With r2SCAN+rVV10 shifted to the HSE06 gap, we obtain for Cs4US5 (space group I4) a long-wavelength refractive index of 2.07, a clamped-ion dielectric permittivity ε(∞) of 4.31, a real refractive index (589 nm) of 2.25, a birefringence in the long-wavelength limit of 0.130, a birefringence Δn at 589 nm of 0.182 and a direct-transition absorption onset at α = 1 × 10⁴ cm⁻¹ of 2.50 eV.
Calculations on Li4Ca(BO3)2 (space group Pnnm, #58) with r2SCAN shifted to the HSE06 gap yield a long-wavelength refractive index of 1.60, a clamped-ion dielectric permittivity ε(∞) of 2.55, a real refractive index (589 nm) of 1.61, a birefringence in the long-wavelength limit of 0.064, a birefringence Δn at 589 nm of 0.067 and an Abbe's number of 68.
Calculations on C14H26N2O12Zn (space group P-1, #2) with r2SCAN+rVV10 shifted to the HSE06 gap yield a long-wavelength refractive index of 1.66, a clamped-ion dielectric permittivity ε(∞) of 2.76, a real refractive index (589 nm) of 1.69, a birefringence in the long-wavelength limit of 0.325, a birefringence Δn at 589 nm of 0.363 and an Abbe's number of 29.
With r2SCAN+rVV10 shifted to the HSE06 gap, we obtain for LaInS2 (space group P6_3/mmc, #194) a long-wavelength refractive index of 2.66, a clamped-ion dielectric permittivity ε(∞) of 7.10, a real refractive index (589 nm) of 2.94, a birefringence in the long-wavelength limit of 0.021, a birefringence Δn at 589 nm of 0.019 and a direct-transition absorption onset at α = 1 × 10⁴ cm⁻¹ of 2.66 eV.
With r2SCAN+rVV10 shifted to the HSE06 gap, we obtain for BaGeP2 (space group I-42d) a long-wavelength refractive index of 3.10, a clamped-ion dielectric permittivity ε(∞) of 9.61, a real refractive index (589 nm) of 3.69, a birefringence in the long-wavelength limit of 0.369, a birefringence Δn at 589 nm of 0.354 and a direct-transition absorption onset at α = 1 × 10⁴ cm⁻¹ of 2.10 eV.
With r2SCAN shifted to the HSE06 gap, we obtain for Mg2SiO4 (space group I-42d, #122) a long-wavelength refractive index of 1.61, a clamped-ion dielectric permittivity ε(∞) of 2.59, a real refractive index (589 nm) of 1.62, a birefringence in the long-wavelength limit of 0.005, a birefringence Δn at 589 nm of 0.005 and an Abbe's number of 71. In the lab, Mg2SiO4 (forsterite, Pnma) shows a refractive index of 1.66 (at 589 nm) and a size of the birefringence of 0.035 (at 589 nm, gamma minus alpha).
With r2SCAN+rVV10 shifted to the HSE06 gap, we obtain for C16H16ClNO4 (space group Cc, #9) a long-wavelength refractive index of 1.75, a clamped-ion dielectric permittivity ε(∞) of 3.06, a real refractive index (589 nm) of 1.81, a birefringence in the long-wavelength limit of 0.264, a birefringence Δn at 589 nm of 0.319 and an Abbe's number of 16.
With r2SCAN shifted to the HSE06 gap+SOC, we obtain for BaPbSn2Se4 (space group P2/m, #10) a long-wavelength refractive index of 4.43, a clamped-ion dielectric permittivity ε(∞) of 19.7, a real refractive index (589 nm) of 4.47, a birefringence in the long-wavelength limit of 0.095, a birefringence Δn at 589 nm of 0.130 and a direct-transition absorption onset at α = 1 × 10⁴ cm⁻¹ of 0.33 eV.
Calculations on Ti2O(PO4)2·H2O (space group P2_1, #4) with r2SCAN shifted to the HSE06 gap yield a long-wavelength refractive index of 1.88, a clamped-ion dielectric permittivity ε(∞) of 3.53, a real refractive index (589 nm) of 1.93, a birefringence in the long-wavelength limit of 0.042, a birefringence Δn at 589 nm of 0.050 and an Abbe's number of 25.
With r2SCAN+rVV10 shifted to the HSE06 gap, we obtain for Pb2InPuBr8 (space group P2/m, #10) a long-wavelength refractive index of 2.03, a clamped-ion dielectric permittivity ε(∞) of 4.10, a real refractive index (589 nm) of 2.11, a birefringence in the long-wavelength limit of 0.049, a birefringence Δn at 589 nm of 0.056 and a direct-transition absorption onset at α = 1 × 10⁴ cm⁻¹ of 2.41 eV.
With r2SCAN+rVV10 shifted to the HSE06 gap, we obtain for C6H12N5NaO5 (space group P-1) a long-wavelength refractive index of 1.73, a clamped-ion dielectric permittivity ε(∞) of 2.99, a real refractive index (589 nm) of 1.79, a birefringence in the long-wavelength limit of 0.504, a birefringence Δn at 589 nm of 0.617 and an Abbe's number of 14.
With r2SCAN+rVV10 shifted to the HSE06 gap, we obtain for K2PmYS4 (space group P2/m, #10) a long-wavelength refractive index of 2.16, a clamped-ion dielectric permittivity ε(∞) of 4.66, a real refractive index (589 nm) of 2.26, a birefringence in the long-wavelength limit of 0.107, a birefringence Δn at 589 nm of 0.136 and an Abbe's number of 15.
With r2SCAN+U shifted to the HSE06 gap, we obtain for LiAc2CoO6 (space group I4/mmm, #139) a long-wavelength refractive index of 2.59, a clamped-ion dielectric permittivity ε(∞) of 6.68, a real refractive index (589 nm) of 3.38, a direct-transition absorption onset at α = 1 × 10⁴ cm⁻¹ of 2.07 eV, a calculated offset of the absorption onset above the band gap of 0.32 eV and a direct-transition absorption onset at α = 10 × 10⁴ cm⁻¹ of 2.23 eV.
Calculations on C16H9ClF3N3O2 (space group Pc) with r2SCAN+rVV10 shifted to the HSE06 gap yield a long-wavelength refractive index of 1.77, a clamped-ion dielectric permittivity ε(∞) of 3.13, a real refractive index (589 nm) of 1.82, a birefringence in the long-wavelength limit of 0.154, a birefringence Δn at 589 nm of 0.175 and an Abbe's number of 19.
With r2SCAN+rVV10 shifted to the HSE06 gap, we obtain for C10H10ClNO3 (space group P21) a long-wavelength refractive index of 1.74, a clamped-ion dielectric permittivity ε(∞) of 3.02, a real refractive index (589 nm) of 1.77, a birefringence in the long-wavelength limit of 0.237, a birefringence Δn at 589 nm of 0.266 and an Abbe's number of 27.
With r2SCAN+U shifted to the HSE06 gap, we obtain for Sr2CeTaO6 (space group P2_1/c, #14) a long-wavelength refractive index of 1.95, a clamped-ion dielectric permittivity ε(∞) of 3.79, a real refractive index (589 nm) of 1.98, a birefringence in the long-wavelength limit of 0.011, a birefringence Δn at 589 nm of 0.011 and an Abbe's number of 36.
With r2SCAN+rVV10 shifted to the HSE06 gap, we obtain for Cs2LiInCl6 (space group R-3m, #166) a long-wavelength refractive index of 1.74, a clamped-ion dielectric permittivity ε(∞) of 3.02, a real refractive index (589 nm) of 1.76, a birefringence in the long-wavelength limit of 0.004, a birefringence Δn at 589 nm of 0.005 and an Abbe's number of 42.
Calculations on Ca5GeSe6 (space group C2/m, #12) with r2SCAN+rVV10 shifted to the HSE06 gap yield a long-wavelength refractive index of 2.50, a clamped-ion dielectric permittivity ε(∞) of 6.23, a real refractive index (589 nm) of 2.67, a birefringence in the long-wavelength limit of 0.004, a birefringence Δn at 589 nm of 0.006 and an Abbe's number of 11.
With r2SCAN+rVV10 shifted to the HSE06 gap, we obtain for Ba2MnNpS5 (space group Cmc21) a long-wavelength refractive index of 2.35, a clamped-ion dielectric permittivity ε(∞) of 5.53, a real refractive index (589 nm) of 2.54, a birefringence in the long-wavelength limit of 0.149, a birefringence Δn at 589 nm of 0.240 and a direct-transition absorption onset at α = 1 × 10⁴ cm⁻¹ of 2.33 eV.
With r2SCAN+U shifted to the HSE06 gap, we obtain for UTaO5 (space group P222_1, #17) a long-wavelength refractive index of 2.12, a clamped-ion dielectric permittivity ε(∞) of 4.51, a real refractive index (589 nm) of 2.18, a birefringence in the long-wavelength limit of 0.146, a birefringence Δn at 589 nm of 0.153 and an Abbe's number of 25.
With r2SCAN+rVV10 shifted to the HSE06 gap, we obtain for Li2Ba2AsP (space group P-6m2, #187) a long-wavelength refractive index of 2.76, a clamped-ion dielectric permittivity ε(∞) of 7.61, a real refractive index (589 nm) of 3.46, a birefringence in the long-wavelength limit of 0.212, a birefringence Δn at 589 nm of 0.037 and a direct-transition absorption onset at α = 1 × 10⁴ cm⁻¹ of 1.65 eV.
Calculations on MnGaIrO6 (space group C2/c) with r2SCAN+U shifted to the HSE06 gap yield a long-wavelength refractive index of 3.48, a clamped-ion dielectric permittivity ε(∞) of 12.1, a real refractive index (589 nm) of 3.04, a birefringence in the long-wavelength limit of 0.474, a birefringence Δn at 589 nm of 0.953 and a direct-transition absorption onset at α = 1 × 10⁴ cm⁻¹ of 1.13 eV.
Calculations on Ba2InBiO (space group P21/m) with r2SCAN shifted to the HSE06 gap+SOC yield a long-wavelength refractive index of 3.50, a clamped-ion dielectric permittivity ε(∞) of 12.3, a real refractive index (589 nm) of 3.44, a birefringence in the long-wavelength limit of 0.900, a birefringence Δn at 589 nm of 0.810 and a direct-transition absorption onset at α = 1 × 10⁴ cm⁻¹ of 0.45 eV.
Calculations on RbBaPuCl6 (space group P-31c, #163) with r2SCAN+rVV10 shifted to the HSE06 gap yield a long-wavelength refractive index of 1.59, a clamped-ion dielectric permittivity ε(∞) of 2.52, a real refractive index (589 nm) of 1.60, a birefringence in the long-wavelength limit of 0.036, a birefringence Δn at 589 nm of 0.038 and an Abbe's number of 55.